| Crystal | System | Theory | Remark | Isotropic ²⁹Si hyperfine coupling a [MHz] | Axial ²⁹Si hyperfine coupling b (A∥ = a + 2b) [MHz] |
|---|---|---|---|---|---|
| 4H-silicon carbide | silicon–magnesium complex (Si_{C}–Mg_{Si}), 4H polytype, charge +1, spin 1/2, on the hexagonal site of Si and the quasi-cubic site of C, about Cs symmetry, nucleus: Si with 4 C at 1.88 to 1.89 Å, 5.0 Å from the atom with the most spin, mean of 2 alike | HSE06 | this charge is never the stable one; the isotropic part lacks core polarization | -14.7 | -2.44 |
| Si (silicon) | chromium–tin complex (Cr_{i}–Sn_{Si}), charge +1, spin 5/2, about C2v symmetry, nucleus: Si with 4 Si at 2.32 to 2.36 Å, 4.83 Å from the atom with the most spin, mean of 2 alike | DD-PBE0 on HSE06 geometries | the isotropic part lacks core polarization | -4.18 | -0.38 |